Formula & System & Functional & Remark & Result \\
\hline
Si$_{3}$H$_{8}$(ads) → SiH$_{3}$SiH$_{2}$SiH$_{2}$(ads) + H(ads) on Si-terminated PtSi(011), axes b < a < c, at an Si precoverage of 15.8 nm⁻² & 1.58 nm² of surface per periodic cell & rev-vdW-DF2 & this method missed its lab check on clean surfaces' barriers; the search may have missed a lower arrangement of the layer & activation barrier relative to the adsorbed reactant 0.71 eV; transition-state level on the energy profile, with the gas-phase reactant as zero 0.15 eV \\
reaction iPr-amd* → CH3CH(CH3)NCCH3* + CH3CH(CH3)N* on Ni/Si-terminated NiSi(010) (axes b < a < c) & iPr-amd: N,N'-diisopropylacetamidinate & rev-vdW-DF2 & this method missed its lab check & activation barrier relative to the adsorbed reactant 0.80 eV \\
CH$_{2}$NH$_{2}$(ads) → CH$_{2}$(ads) + NH$_{2}$(ads) on NiAl(100) with Al termination & - & optB88-vdW//rev-vdW-DF2 & the same calculation in rev-vdW-DF2 missed its lab check & activation barrier relative to the adsorbed reactant 1.20 eV \\
RuCl3(a) → RuCl2(a) + Cl(a) on RuAl(110)-Al/Ru & - & optB88-vdW//rev-vdW-DF2 & the same calculation in rev-vdW-DF2 missed its lab check & activation barrier relative to the adsorbed reactant 0.10 eV \\
MoO$_{2}$Cl$_{2}$(a) → MoO$_{2}$Cl(a) + Cl(a) on the Mo(321) surface with a preadsorbed silicon density of 5.4 atoms/nm² & 1.11 nm² of surface per periodic cell & RPBE//rev-vdW-DF2 & it may split as it lands; the barrier may be too high, as the path starts above the reactants' lowest state & activation barrier relative to the adsorbed reactant 0.47 eV \\
reaction AlH2(Cp)* → AlH(Cp)* + H* on Al-terminated D023-ZrAl3(110) & - & r2SCAN+rVV10//rev-vdW-DF2 & the same calculation in rev-vdW-DF2 missed its lab check & activation barrier relative to the adsorbed reactant 0.43 eV; transition-state level on the energy profile, with the gas-phase reactant as zero -2.24 eV \\
elementary step Ta(N(CH$_{3}$)$_{2}$)5(NH$_{3}$)(ads) → Ta(N(CH$_{3}$)$_{2}$)5(NH$_{2}$)(ads) + H(ads) on N-terminated ε-TaN(10$\bar{1}$1) & - & optB88-vdW//rev-vdW-DF2 & the same calculation in rev-vdW-DF2 missed its lab check; further bonds break past the saddle & activation barrier relative to the adsorbed reactant 0.88 eV \\
reaction Hf(CH3O)(MeCp)* → Hf(CH3O)* + (MeCp)* on Si-terminated HfSi(210) (axes b < c < a) & - & r2SCAN+rVV10//rev-vdW-DF2 & the same calculation in rev-vdW-DF2 missed its lab check; DFT didn't follow the whole path & activation barrier relative to the adsorbed reactant 2.31 eV \\
Al(CH$_{3}$CH(CH$_{2}$)CH$_{3}$)2(CH$_{2}$CHCH$_{2}$)* → Al(CH$_{3}$CH(CH$_{2}$)CH$_{3}$)(CH$_{2}$CHCH$_{2}$)* + CH$_{3}$CH(CH$_{2}$)CH$_{3}$* on the Al-terminated Ni$_{2}$Al$_{3}$(10$\bar{1}$1) surface & - & optB88-vdW//rev-vdW-DF2 & the same calculation in rev-vdW-DF2 missed its lab check; the barrier may be too low, as DFT didn't follow the whole path & activation barrier relative to the adsorbed reactant 0.36 eV; transition-state level on the energy profile, with the gas-phase reactant as zero -2.17 eV \\
Co(CO)$_{3}$(NO)* → Co(CO)$_{2}$(NO)* + CO* step on Si-terminated CoSi$_{2}$(111) already holding 5.4 CH$_{3}$* per nm² & 1.12 nm² of surface per periodic cell & RPBE//rev-vdW-DF2 & the surface itself rearranges; the reactant is unbound in this method, so this means little & activation barrier relative to the adsorbed reactant 0.87 eV \\
SiCl$_{4}$* → SiCl$_{3}$* + Cl* over Si-terminated tetragonal MoSi$_{2}$(112) in the presence of 4.0 N(CH$_{3}$)$_{2}$ per nm² & 1.24 nm² of surface per periodic cell & r2SCAN+rVV10//rev-vdW-DF2 & the same calculation in rev-vdW-DF2 missed its lab check on clean surfaces' barriers; the barrier may be too low, as DFT didn't follow the whole path & activation barrier relative to the adsorbed reactant 1.07 eV; transition-state level on the energy profile, with the gas-phase reactant as zero 0.65 eV \\
reaction Rh(Me-amd)(CO)* → Rh(Me-amd)* + CO* on Si-terminated MnP-type RhSi(011) (axes b < a < c) precovered with 15.2 Si per nm² & 1.58 nm² cell, Me-amd: N,N'-dimethylacetamidinate & r2SCAN+rVV10//rev-vdW-DF2 & the same calculation in rev-vdW-DF2 missed its lab check on clean surfaces' barriers; the surface itself rearranges; an adsorbed state may be short-lived; the barrier may be far too high, as the path may not begin at the reactant's lowest pose & activation barrier relative to the adsorbed reactant 1.14 eV \\
reaction IrCp(CO)2* → Ir(CO)2* + (Cp)* on Ir(111) precovered with 7.4 O per nm² & 1.61 nm² of surface per periodic cell & r2SCAN+rVV10//rev-vdW-DF2 & the same calculation in rev-vdW-DF2 missed its lab check on clean surfaces' barriers; the barrier may be far too high, as the path may not begin at the reactant's lowest pose; DFT didn't follow the whole path & activation barrier relative to the adsorbed reactant 1.05 eV; transition-state level on the energy profile, with the gas-phase reactant as zero -1.83 eV \\
cyclo[CH(SiCl)CHCHCHCH](ads) → C5H5(ads) + SiCl(ads) over Si/Ti-terminated Ti$_{5}$Si$_{3}$ (0001) & - & r2SCAN+rVV10//rev-vdW-DF2 & the same calculation in rev-vdW-DF2 missed its lab check; run without spin, with rev-vdW-DF2's change with spin added; the program warned about an electronic state; only an estimate, as no saddle converged & activation barrier relative to the adsorbed reactant 0.16 eV \\
the reaction C2* → 2 C* on Al/Co-terminated CoAl(110) precovered with 6.6 AlCl per nm² & 0.91 nm² cell & RPBE//rev-vdW-DF2 & - & activation barrier relative to the adsorbed reactant 2.48 eV; transition-state energy relative to the separately adsorbed products 2.40 eV; coverage-induced shift of the transition-state energy from its clean-surface value, both relative to the gas phase 1.27 eV \\
cyclo[CH(SiCl)CHCHCHCH](a) → Cp(a) + SiCl(a) step on a Mo$_{5}$Si$_{3}$(110) slab with Si termination & - & RPBE//rev-vdW-DF2 & - & activation barrier relative to the adsorbed reactant 0.87 eV \\